Computed values

At the r2SCAN level, α-Ta5Si3 [I4/mcm] shows a highest phonon frequency of 413 cm-1, a mean phonon frequency of 215 cm-1, a Debye temperature of the mean phonon frequency of 412 K, a widest phonon gap of 39 cm-1, a zero point energy of 40.0 meV/atom and an isochoric specific heat at 298 K of 0.181 J/(g K).
At the r2SCAN level, AgF₆GaRb₂ [Fm3̄m] shows a highest phonon frequency of 545 cm-1, a mean phonon frequency of 203 cm-1, a Debye temperature of the mean phonon frequency of 389 K, a widest phonon gap of 74 cm-1, a zero point energy of 37.7 meV/atom and an isochoric specific heat at 298 K of 0.484 J/(g K).
According to r2SCAN, Mn5Si3-type Zr5Si3 [P63/mcm] has a highest phonon frequency of 367 cm-1, a mean phonon frequency of 214 cm-1, a Debye temperature of the mean phonon frequency of 411 K, a widest phonon gap of 21 cm-1, a zero point energy of 39.9 meV/atom and an isochoric specific heat at 298 K of 0.335 J/(g K). As measured, it has a Debye temperature of 434 K (calorimetric, low-temperature specific heat).
According to r2SCAN+U+rVV10, Mn(H2PO4)2·2H2O [P21/c] has a highest phonon frequency of 3415 cm-1, a highest longitudinal phonon frequency at gamma of 3415 cm-1, a mean phonon frequency of 926 cm-1, a Debye temperature of the mean phonon frequency of 1776 K, a widest phonon gap of 1127 cm-1 and a zero point energy of 172.1 meV/atom.
At the r2SCAN level, B₂BaS₄ [Cc] shows a highest phonon frequency of 916 cm-1, a highest longitudinal phonon frequency at gamma of 916 cm-1, a mean phonon frequency of 345 cm-1, a Debye temperature of the mean phonon frequency of 662 K, a widest phonon gap of 132 cm-1 and a zero point energy of 64.2 meV/atom.
According to r2SCAN, Ba₂NbO₆Rh [P6₃/mmc] has a highest phonon frequency of 811 cm-1, a mean phonon frequency of 319 cm-1, a Debye temperature of the mean phonon frequency of 612 K, a widest phonon gap of 34 cm-1, a zero point energy of 59.3 meV/atom and an isochoric specific heat at 298 K of 0.352 J/(g K).
According to r2SCAN, rock-salt ScSe [Fm3̄m] has a highest phonon frequency of 239 cm-1, a mean phonon frequency of 154 cm-1, a Debye temperature of the mean phonon frequency of 295 K, a widest phonon gap of 0 cm-1, a zero point energy of 28.6 meV/atom and an isochoric specific heat at 298 K of 0.382 J/(g K).
At the r2SCAN level, BaMnS₆Si₂ [C2/c] shows a highest phonon frequency of 629 cm-1, a highest longitudinal phonon frequency at gamma of 610 cm-1, a mean phonon frequency of 240 cm-1, a Debye temperature of the mean phonon frequency of 461 K, a widest phonon gap of 59 cm-1 and a zero point energy of 44.7 meV/atom.
At the r2SCAN level, CoTa₂ [I4/mcm] shows a highest phonon frequency of 329 cm-1, a mean phonon frequency of 157 cm-1, a Debye temperature of the mean phonon frequency of 301 K, a widest phonon gap of 0 cm-1, a zero point energy of 29.2 meV/atom and an isochoric specific heat at 298 K of 0.168 J/(g K).
According to r2SCAN, SSiZr [P4/nmm] (remark: may be too low, without LO-TO splitting) has a highest phonon frequency of 397 cm-1.
At the r2SCAN level, In₂Sr [P6₃/mmc] shows a highest phonon frequency of 158 cm-1, a mean phonon frequency of 101 cm-1, a Debye temperature of the mean phonon frequency of 195 K, a widest phonon gap of 0 cm-1, a zero point energy of 18.9 meV/atom and an isochoric specific heat at 298 K of 0.231 J/(g K).
At the r2SCAN+rVV10 level, FrH₅K₄ [C2/m] shows a highest phonon frequency of 829 cm-1, a highest longitudinal phonon frequency at gamma of 821 cm-1, a mean phonon frequency of 336 cm-1, a Debye temperature of the mean phonon frequency of 645 K, a widest phonon gap of 188 cm-1 and a zero point energy of 62.5 meV/atom.